| crystal | symmetry | system | theory | remark | result |
|---|---|---|---|---|---|
| BiAg3Se4 | #121 | substitutional Na on the Ag site (site 1 of 2), 1 out of 12 | r2SCAN | - | density of states within about 0.4 eV of the Fermi level 0.529 states/eV per atom |
| Mo13Ti13Si2C24 | #1 | intermediate pair | r2SCAN+SOC | - | density of states within about 0.4 eV of the Fermi level 0.125 states/eV per atom |
| Ti8C4N3O | R-3m | neutral O interstitial, 32-atom cell | PBEsol | - | density of states within about 0.4 eV of the Fermi level 0.324 states/eV per atom |
| Sn2FeHf6 | #189 | - | PBEsol | - | density of states within about 0.4 eV of the Fermi level 0.883 states/eV per atom |
| V2WMoTe8 | Pmm2 | As substituting for Te (next to 2 Mo and 1 V), 1 in 16 | r2SCAN+rVV10 | - | density of states within about 0.4 eV of the Fermi level 0.471 states/eV per atom; net spin moment of the cell 3.545 μB; largest spin moment on one atom 1.312 μB |
| Ni5Pr | #191 | - | PBEsol | - | density of states within about 0.4 eV of the Fermi level 2.015 states/eV per atom; spin polarisation near the Fermi level 69.36 %; largest spin moment on one atom 1.710 μB |
| Nb4Zr3N7 | #8 | neutral Zr monovacancy (site 1 of 3), 42-atom host supercell | r2SCAN+SOC | - | density of states within about 0.4 eV of the Fermi level 0.228 states/eV per atom |
| CuRh2 | #164 | substitutional Co on the Cu site, 1 out of 9 | r2SCAN+rVV10 | - | density of states within about 0.4 eV of the Fermi level 1.166 states/eV per atom; spin polarisation near the Fermi level -2.09 %; largest spin moment on one atom 2.148 μB |
| AlNiCeSi3 | #63 | - | r2SCAN | doubtful: the average over energy may be far from the value at the Fermi level itself, and can even change the other way | density of states within about 0.4 eV of the Fermi level 0.697 states/eV per atom |
| Al6CuNi4Pt | #99 | neutral Ni monovacancy (site 3 of 4), 24-atom host supercell | r2SCAN | - | density of states within about 0.4 eV of the Fermi level 0.339 states/eV per atom |
| ZrLa6O12 | #148 | neutral La self-interstitial, 38-atom host supercell | r2SCAN | - | density of states within about 0.4 eV of the Fermi level 0.736 states/eV per atom |
| CoCaBaN2 | #12 | substitutional S on the N site (5-fold site), doped with 25% sulfur | AM05 | - | density of states within about 0.4 eV of the Fermi level 0.553 states/eV per atom; spin polarisation near the Fermi level -24.41 %; net spin moment of the cell 1.47 μB; largest spin moment on one atom 0.637 μB |